First-principles data

formula & symmetry & theory & electronic density of states near the Fermi level (within about 0.2 eV) [states/eV per atom] & Fermi-surface average of v$_F$ [10⁵ m/s] & spin polarization around the Fermi energy [%] & maximum spin magnetic moment on a single atom [μB] \\
\hline
tetragonal FePtCu$_2$ & No. 99 & v2-sregTM & 0.555 & 4.802 & -38.52 & 2.829 \\